compound & symmetry & case & method & net spin on all the As atoms [electrons] & net spin on all the Ga atoms [electrons] & net spin on all the N atoms [electrons] \\
\hline
zinc-blende GaAs & F-43m & Ga on As's site next to N on As's site, charge +1, spin 1/2, about C1 symmetry & r²SCAN on HSE06 geometries & 0.40 & 0.59 & 0.00 \\